Computed values

At the r2SCAN level, ZnTiN₂ in P3m1, No. 156 shows a mass density of 5.54 g/cm3, a formation energy with respect to competing phases of 44 meV per atom and a crystal binding energy relative to isolated atoms of 4.95 eV/atom.